The vacancy-silicon pair (V_As–Si_Ga) in CuAu-I ordered In₀.₅Ga₀.₅As (In and Ga in alternate (001) planes (the real alloy is mostly random), charge 0, atom: In with 3 As at 2.69 to 2.76 Å and 1 In at 2.95 Å, 2.1 Å from the defect) was studied in r2SCAN ΔSCF (remark: such values missed their lab check, which had only other elements; one k-point can split like atoms by about 0.3 eV), where its binding-energy shift of the In 3d photoemission peak from its position in the defect-free material equals -0.15 eV, its initial-state contribution to the In 3d core-level shift relative to the perfect crystal equals -0.01 eV and its ΔEB(In 3d) due to final-state effects (vs. the pristine host) equals -0.14 eV.

Within r2SCAN ΔSCF, an In atom (neighbours O at 2.08, 2.10, 2.14, 2.17 and 2.34 Å; nearest metal Ga at 2.98 Å; 2.14 Å from the defect) at an O vacancy (charge +2; the missing O was bonded to 2 In and 1 Ga; nearest metals Ga at 2.0 Å, In at 2.1 Å, In at 2.5 Å, In at 3.0 Å and In at 3.2 Å) in amorphous In-Ga oxide (In:Ga = 1:2) (remark: not checked against measurements; a learned potential made the glass; without the cell's charged background, about 0.2 eV higher per unit of positive charge) is found to have a ΔBE(In 3d) relative to the In mean in the defect-free film of 0.63 eV.